{"compound": "tetragonal Sr-Mg-Pt-Ga compound SrMg2PtGa(100) surface", "space_group": "I4mm, No. 107", "system": "6.6 Å thick film", "method": "DFT (PBEsol)", "E_vac − EF [eV]": 3.42}